First-principles data

Formula & Space group & System & Theory & Remark & Result \\
\hline
amorphous InGaZnO4 (cooled at 3 K/ps) & - & O atom (bonded to 1 In, 1 Ga and 2 Zn; 3.73 Å from the defect) at an O vacancy holding two H (charge +2; as one H on metal and a hydroxyl; the missing O was bonded to 2 In and 1 Zn; nearest metals In at 2.1 Å, Zn at 2.1 Å, In at 2.2 Å, Ga at 2.9 Å and Zn at 3.4 Å) & DFT-r2SCAN & not checked against measurements; a learned potential made the glass; without the cell's charged background, about 0.2 eV higher per unit of positive charge; with the core hole its sign may differ & initial-state O 1s core-level shift (CLS) from the mean O binding energy in the defect-free film 0.19 eV; O 1s binding energy shift in the initial-state approximation, relative to the same atom without the defect 0.06 eV \\
a-MoO3 with 4.1 OH/nm² (Mo native oxide model) & - & reaction O-H* + Ru(acac)2(CO)2 → O-Ru(acac)(CO)2* + Hacac (Ru(acac)2(CO)2 = bis(acetylacetonato)dicarbonylruthenium), A = 1.46 nm², P = 10 Pa & transition-state theory on r2SCAN+rVV10 & this method missed its lab check on sticking probabilities; an upper limit; from a constrained structure, not a true saddle; one patch of a glass that a learned potential made; with estimated vibrations & Arrhenius parameter Ea for the rate constant from the adsorbed state at 250 °C 0.78 eV; log10 of the pre-exponential factor for the reaction from the adsorbed state in s⁻¹ at 250 °C 11.1; log10 of the forward rate constant from the adsorbed state (s⁻¹) at 250 °C 3.6; log10 of the reactive sticking probability at 250 °C -5.0 \\
rock-salt ZrN & Fm-3m & - & LAK & not checked against measurements & ballistic conductance per unit area across the (001) plane 1.06 ×10¹⁵ S/m²; ballistic conductance per unit area across the (110) plane 1.13 ×10¹⁵ S/m²; ballistic conductance per unit area across the (111) plane 1.16 ×10¹⁵ S/m²; orientation-averaged ballistic conductance per unit area 1.12 ×10¹⁵ S/m² \\
free pair of neutral calcium and indium atoms & - & spin-polarized (unrestricted), lowest state found & scalar-relativistic Hartree-Fock & unlike r2SCAN's & number of spin-up minus spin-down electrons with the atoms 0.45 Å apart 3; number of spin-up minus spin-down electrons with the atoms 1.3 Å apart 3; number of spin-up minus spin-down electrons with the atoms 1.4 Å apart 3 \\
hexafluorobutadiene adsorbed on fluorinated α-Al2O3(0001), with 15.3 bridging F per nm² & - & molecularly adsorbed at 0.73 per nm² & r2SCAN+rVV10 & - & minimum nonbonded F(ads)···Al(surf) distance 3.46 Å \\
amorphous HfO2 with 6.7 OH per nm² & - & surface Hf atom (bonded to 6 O, and to F of the adsorbate; 3.1 Å below the adsorbate-free surface's top heavy atom) beside reacted ClF3 (split into ClF (with no bond to the surface) and 2 × F (on Hf)), coverage 0.84 per nm² & HSE06 ΔSCF on r2SCAN+rVV10 geometries & its lab check passed, but had no case like this; one small patch, and a learned potential made the glass; other products may be lower; less sure for a transition metal in a compound & ΔBE(Hf 4f7/2) vs. the substrate peak 0.28 eV \\
Al0.67Sc0.33N in the zinc blende structure with calcium occupying 2.08% of the cation sites and oxygen 2.08% of the anion sites & - & fully relaxed, single Al31Sc16CaN47O SQS & DFT (LDA) & not checked against measurements & ΔE relative to wurtzite 115.8 meV per formula unit \\
gas-phase dissociation Zr(NMe2)2(OH) → Zr(NMe2)(OH) + NMe2 & - & - & B2GP-PLYP-D3(BJ)//ωB97X-D3(BJ) & not checked against measurements; a ground state's spin is unsure & bond dissociation energy D_0 4.10 eV \\
bare, unpassivated NiSi(010) (space group No. 62, Pnma setting, b shortest) & - & Cl atom (bonded to Ta, and to Si of the surface) of intact adsorbed TaCl5, adsorbate coverage of 0.89 per nm² & PBEsol ΔSCF on r2SCAN+rVV10 geometries & its lab check passed, but had no case like this; the thin slab distorts; the surface is metastable, as it has a lower form; at best metastable, as a reacted form is lower & Cl 2p3/2 core-level binding energy (CLBE, Fermi-level reference, aligned to one measured peak) 199.43 eV \\
the gas-phase dissociative ionization e⁻ + SnH3(NCO) → SnH2(NCO) + H⁺ + 2 e⁻ & - & - & ωB97M-V//ωB97X-D3(BJ) & not checked against measurements & thermochemical reaction threshold ΔE(0 K) 16.60 eV \\
bare Ru(0001) slab & - & reaction Hf(NMe2)4 → C8H23HfN4* + H* (by C-H scission; Hf(NMe2)4 = tetrakis(dimethylamido)hafnium) at a full inhibitor layer of pivalic acid (bound by tBuCOOH → C5H9O2* + ½ H2; 3.8 per nm²), A = 1.57 nm², P = 10 Pa & transition-state theory on rev-vdW-DF2//r2SCAN+rVV10 & not checked against measurements; with estimated vibrations & Arrhenius parameter Ea for the rate constant from the adsorbed state at 250 °C 1.48 eV; log10 of the forward rate constant from the adsorbed state (s⁻¹) at 250 °C -5.6; log kb (base 10, backward reaction, s⁻¹) at 250 °C 7.4; log10 of the reactive sticking probability at 250 °C -20.3 \\
gas-phase dissociative ionization e⁻ + Pt(CO)2(NCMe) → Pt(CO)2 + MeCN⁺ + 2 e⁻ & - & NCMe: acetonitrile & PBE0-D3(BJ)//ωB97X-D3(BJ) & not checked against measurements & thermochemical reaction threshold ΔE(0 K) 12.23 eV \\